DFT results

Within r2SCAN+rVV10, SiS2 (P21/c) is found to have an electron mass within layers of 0.63 m_e, an electron density of states mass of 0.61 m_e, an effective density of conduction states at 300 K of 1.2e+19 per cm³, a distance to the next conduction band of 0.81 eV, a hole mass of 2.1 m_e and a hole mass within layers of 1.6 m_e.
orthorhombic SiSe2 (Ibam) was studied in DFT-r2SCAN, where its r2SCAN gap without the coupling equals 2.04 eV. Measurements on SiSe2 (phase not stated) find a band gap of 2.4 eV.